| crystal | system | theory | remark | vacuum level shift relative to the unmodified surface, referenced to the electrostatic potential deep in the slab [eV] |
|---|---|---|---|---|
| β-Si3N4(0001) surface bearing 6.0 OH and 6.0 NH per nm², with 4.0 HCl per nm² adsorbed | A = 1.50 nm² per surface cell | rev-vdW-DF2//r2SCAN+rVV10 | a rebuilt layer, which a real surface needn't reach; the starting surface has a lower form | 0.13 |